Simulation summary

According to r²SCAN+rVV10, the (100) surface plane of ThCoSi₃ (space group I4mm) (8.3 Å film) has a density of states within about 0.2 eV of the Fermi level of 0.347 states/eV per atom.

According to DFT (r2SCAN), the (112̄0) surface plane of ScGaAlN₃ (space group P3m1) (8.1 Å film) has a surface energy of 1.69 J/m2.

At the PBE+D3(BJ) level, a two-dimensional (2D) nanosheet of Hf₃S₄Se₂ (space group Cm) (1 layer) shows an ionization energy of 5.87 eV.

According to DFT-PBE, alpha-chromium has a density of states within about 0.4 eV of the Fermi level of 0.770 states/eV per atom.

At the PET-OMat-S (machine-learned potential) level, the (112̄0) surface plane of molybdenum phosphide (MoP) (space group P6̄m2) (11.2 Å film) shows a surface energy of 2.29 J/m2.

According to optB88-vdW, the (010) surface plane of Ti₃CrN₄ (space group C2/m) (7.4 Å film) has a density of states within about 0.2 eV of the Fermi level of 0.483 states/eV per atom, a spin polarisation near the Fermi level of -14.63 % and a largest spin moment on one atom of 2.017 μB.

At the revPBE level, Ag₂Cu₂Al (space group R3m) (remark: doubtful: it includes the strain energy of another functional's geometry) shows an energy of formation of 0.06 eV/atom.

At the HSEsol level, a slab model of the (112̄0) surface of InGaNAs (about 7 Å thick (on the ordered crystal's own axes), with P for the outermost As) shows an ionization energy of 4.97 eV.

At the DFT-PBEsol level, RbZrFeAs₂ (space group I4̄m2) shows a volume of 25.3 Å³/atom.

According to HSE06@PBE, CsBiF6 (space group R-3) has a calculated band gap of 5.35 eV.

According to HSE06@PBE, the (110) surface of zinc-blende SnC (space group F-43m) (8.9 Å film, hydrogen-capped) has an electron affinity of 2.44 eV.

At the DFT-PBEsol level, the (010) surface plane of Hf₂Ti₂NbN₅ (space group Imm2) (4.4 Å film) shows a mean distance to the nearest neighbour of 2.125 Å, a distance between the film's outermost nuclei of 2.648 Å and a shortest distance between two atoms of 2.089 Å.

At the DFT-PBE level, the (110) surface plane of CsCl-type HfCo (11.0 Å film) (remark: not the ground state; doubtful: it includes the strain energy of another functional's geometry) shows a surface energy of 1.80 J/m2.

According to DFT-PBEsol, the (100) surface plane of C38-type manganese aluminum germanide (3.8 Å film) has a surface energy of 1.65 J/m2.

According to DFT (r2SCAN), the (10-10) surface of W2Mo (space group P-3m1) (15.4 Å film) has a density of states within about 0.2 eV of the Fermi level of 0.544 states/eV per atom.

According to DFT (r2SCAN), SnCSi₆ (space group Pm) has a calculated band gap of 0.00 eV.